- hexagonal AgAlZr [P-6m2], +1.5% uniaxial strain along [0001], other dimensions held: SOGGA density of states within about 0.2 eV of the Fermi level 0.681 states/eV per atom, mean Fermi velocity 3.662 10⁵ m/s, energy relative to the unstrained cell 1.348 meV/atom, uniaxial stress, positive in tension 2.029 GPa
- SrThI6 [R-3]: HSE06 formation energy -1.66 eV per atom
- monoclinic Cl4GaMoO [C2]: PBEsol+DMFT largest lasting moment of a d shell in the paramagnet 0.872 μB, largest instantaneous moment of a d shell 1.705 μB
- D019 InNi3, -2.4% uniaxial strain along [1-100], other dimensions held: HISS density of states within about 0.2 eV of the Fermi level 0.263 states/eV per atom, spin polarisation near the Fermi level -11.39 %, largest spin moment on one atom 0.947 μB
- orthorhombic osmium diboride [Pmmn], +2% biaxial strain in the (001) plane, other dimensions held: PBEsol density of states within about 0.2 eV of the Fermi level 0.212 states/eV per atom, Drude plasma energy (mean over directions) 4.388 eV, resistivity times mean free path, ρλ (mean over directions) 16.02 10⁻¹⁶ Ω m², energy relative to the unstrained cell 16.28 meV/atom, mean in-plane stress, positive in tension 13.70 GPa
- monoclinic Br4LiSc [P2/m]: LDA lowest optical phonon at the zone centre (negative if imaginary) 70.40 cm⁻¹
- orthorhombic ordered In0.25Ga0.75As0.5P0.5 [Amm2]: AM05 formation energy -0.31 eV per atom
- cubic HfO3Ra [Pm-3m]: LDA lowest optical phonon at the zone centre (negative if imaginary) 114.9 cm⁻¹, mean electronic relative permittivity 4.808, long-wavelength refractive index (mean over directions) 2.193, birefringence (extraordinary less ordinary index) 0.000